compound  symmetry  method  ρ [g/cc]  ΔE vs. competing phases [meV atom⁻¹]  E_coh per atom [eV per atom]
barium vanadium nitride (Ba₂VN₃)  Cmce  DFT-r2SCAN  5.51  -181  5.15